First-principles data

wurtzite GaN with 25% Mg and 25% Si on the cation sublattice, fully relaxed, single Ga24Mg12Si12N48 SQS by r2SCAN+rVV10 (remark: not checked against measurements) → lattice constant a 3.160 angstrom, c-axis lattice parameter 5.088 angstrom
bilayer of WSSe (S-W-Se from the bottom) on MoSSe (Se-Mo-S from the bottom) in AbA BcB stacking, anion positions in capital letters, lowest plane first, strained to remove the lattice mismatch by r2SCAN+rVV10 (remark: not checked against measurements) → VBM at Γ relative to the vacuum level above -4.833 eV, VBM weight on layer 1 from the bottom 41 %, VBM weight on layer 2 from the bottom 59 %, CBM at K vs. vacuum (top surface) -3.886 eV, proportion of the conduction-band-edge state localised in layer 1 from the bottom 100 %, proportion of the conduction-band-edge state localised in layer 2 from the bottom 0.00 %
vitreous ZrO2, reaction Zr-O + H2O → Zr-OH + H-O of one molecule with one Zr-O bond, search over bonds of this kind, lowest result by r2SCAN on r2SCAN+rVV10 geometries (remark: the same calculation in r2SCAN+rVV10 missed its lab check on reaction energies; a learned potential made the glass; the search is unsure in glasses with a metal; the attacked bond doesn't fully break) → E(product) − E(empty glass) − E(free molecule) -0.96 eV
sapphire (aluminium oxide), Al-site Ge (Ge_Al), charge 0, spin 1/2, about C3 symmetry, nucleus: Al with 6 O at 1.84 to 1.98 Å, 2.85 Å from the atom with the most spin, mean of 3 alike by r2SCAN on HSE06 geometries (remark: this charge is never the stable one; the isotropic part lacks core polarization) → isotropic ²⁷Al HFCC -4.25 MHz, axial part b of the aluminum-27 hyperfine interaction (A∥ = A_iso + 2b) 0.45 MHz
diamond-cubic germanium [Fd-3m], Ir substitutional (Ir_Ge) by DFT-r2SCAN (remark: the spin is unsure) → unpaired-spin count for q = +1 0.0, unpaired-spin count for q = 0 1, unpaired-spin count for q = -1 0.0, on-site magnetic moment of Ir in the 0 charge state, integrated over the PAW sphere 0.27 Bohr magnetons
a-SiO2 with a surface OH coverage of 4.1 per nm², reaction O-H* + Ta(NMe2)5 → O-Ta(NMe2)4* + HNMe2 (Ta(NMe2)5 = pentakis(dimethylamido)tantalum) at a full inhibitor layer of acetic acid (bound by AcOH + OH* → C2H3O2* + H2O; 3.4 per nm²), less one molecule per cell,, at a gas pressure of 10 Pa, in a 1.45 nm² simulation cell by transition-state theory on HSE06-D3(BJ)//r2SCAN+rVV10 (remark: not checked against measurements; from a constrained structure, not a true saddle; one patch of a glass that a learned potential made; the slab has a lower form; with estimated vibrations) → log10(net TOF / s⁻¹) at 150 °C, without competing reactions -1.7, log10(net TOF / s⁻¹) at 250 °C, without competing reactions -2.2, log10(net TOF / s⁻¹) at 350 °C, without competing reactions -2.5
Mo(110), with half a layer of O in threefold hollows (2×1), S atom (bonded to 3 O and C) of intact adsorbed MeSO3H, coverage 0.89 per nm² by r2SCAN ΔSCF on r2SCAN+rVV10 geometries (remark: not checked against measurements; at best metastable, as a reacted form is lower) → core-level S 2p3/2 binding-energy shift (relative to S bonded to 3 O and C in gaseous MeSO3H, after adding the adsorbate-free surface's work function) -1.13 eV, initial-state part of the S 2p3/2 shift (relative to S bonded to 3 O and C in gaseous MeSO3H, after adding the adsorbate-free surface's work function) 0.98 eV, final-state (screening) part of the S 2p3/2 shift (relative to S bonded to 3 O and C in gaseous MeSO3H, after adding the adsorbate-free surface's work function) -2.11 eV
β-Si3N4 [P63/m], interstitial Si, net spin 1 μB at charge -1 and 0 μB at charge -2 by DFT-HSE06 → total mass-weighted distortion ΔQ (-1/-2) 4.29 amu^½ Å, largest atomic displacement between the -1 and -2 charge states 0.41 angstrom
diamond cubic Si [Fd-3m], S on Si's site next to interstitial N, net spin 0 μB at charge +1 and 1 μB at charge 0 by DFT-r2SCAN (remark: depends on the cell's size) → total mass-weighted distortion ΔQ (+1/0) 0.48 amu^½ Å, largest atomic displacement between the +1 and 0 charge states 0.03 angstrom
the reaction Si3H8* → SiH3SiH2SiH2* + H* on Si-terminated C54-TiSi2(111) precovered with 10.3 Cl per nm², 1.36 nm² cell by RPBE//rev-vdW-DF2 (remark: the layer has a lower arrangement that the search missed; the surface itself rearranges; counts from the reactant's rearranged layer; the top may be too high, as its layer is in a higher form than the reactant's; may include a further rebuilding of the surface; it binds differently on the clean surface) → TS energy shift, covered minus clean surface, gas-referenced 2.59 eV
iridium (Ir) [Fm-3m], freestanding 3.08 nm (100) film, 16-layer slab by PBEsol on rescaled r2SCAN geometries (remark: this method missed its lab check on elements' work functions) → Φ 5.69 eV
nitrogen substituting for oxygen in amorphous gallium zinc oxide with Ga:Zn = 2:1, O site coordinated by two Ga (1.94, 2.13 Å) and two Zn (1.97, 1.98 Å) in the pristine host by HISS (remark: a learned potential made the glass; not checked against measurements, and a related check on crystals missed; a single hole may be bound too weakly; one site in one model) → effective correlation energy U_eff -0.19 eV